Simulation summary

DFT (r2SCAN) gives the (110) surface of Co4Pt3Pd2Ni (space group P4/mmm) (3.8 Å film) a computed band gap of 0.0 eV.